## excess Mo atom in non-crystalline W4N, relaxed from the largest voids, mean over sites
r2SCAN meta-GGA results
remark: this method missed its lab check; a learned potential made the glass; other atoms move most in some hops; single hops understate the barrier to diffusion
barrier of the easiest single hop: 1.67 eV
solution energy at the easiest hop's saddle (against bulk Mo): 2.58 eV

## excess Al atom in non-crystalline TaN, relaxed from the largest voids, mean over sites
r2SCAN meta-GGA results
remark: this method missed its lab check; a learned potential made the glass; some hops end in hardly any well; some hops don't start from their lowest state; single hops understate the barrier to diffusion
barrier of the easiest single hop: 1.31 eV
solution energy at the easiest hop's saddle (against bulk Al): 1.87 eV

## an extra Au atom in amorphous Ta36Si14N50, relaxed from the largest voids, mean over sites
RPBE on r2SCAN geometries results
remark: the same calculation in r2SCAN missed its lab check; a learned potential made the glass; the glass settled further at some sites; other atoms move most in some hops; single hops understate the barrier to diffusion
barrier of the easiest single hop: 1.22 eV
solution energy at the easiest hop's saddle (against bulk Au): 2.64 eV

## excess Zn atom in non-crystalline Ta36Si14N50, relaxed from the largest voids, mean over sites
RPBE on r2SCAN geometries results
remark: the same calculation in r2SCAN missed its lab check; a learned potential made the glass; other atoms move most in some hops; the glass settled further at some sites; a lower path may be missing; single hops understate the barrier to diffusion
barrier of the easiest single hop: 1.27 eV
solution energy at the easiest hop's saddle (against bulk Zn): 2.25 eV

## an extra Pt atom in amorphous Pd78Cu6Si16, relaxed from the largest voids, mean over sites
r2SCAN meta-GGA results
remark: this method missed its lab check; a learned potential made the glass; other atoms move most in some hops; single hops understate the barrier to diffusion
barrier of the easiest single hop: 0.77 eV

## excess B atom in non-crystalline Ti42C17N41, relaxed from the largest voids, mean over sites
RPBE on r2SCAN geometries results
remark: the same calculation in r2SCAN missed its lab check; a learned potential made the glass; single hops understate the barrier to diffusion
barrier of the easiest single hop: 1.17 eV
solution energy at the easiest hop's saddle (against bulk B): 1.10 eV

## excess Mo atom in non-crystalline W64B20N16, relaxed from the largest voids, mean over sites
RPBE on r2SCAN geometries results
remark: the same calculation in r2SCAN missed its lab check; a learned potential made the glass; single hops understate the barrier to diffusion
barrier of the easiest single hop: 2.29 eV
solution energy at the easiest hop's saddle (against bulk Mo): 2.85 eV

## excess Ta atom in non-crystalline Cu50Ta50, relaxed from the largest voids, mean over sites
PBEsol on r2SCAN geometries results
remark: the same calculation in r2SCAN missed its lab check; a learned potential made the glass; other atoms move most in some hops; single hops understate the barrier to diffusion
barrier of the easiest single hop: 1.36 eV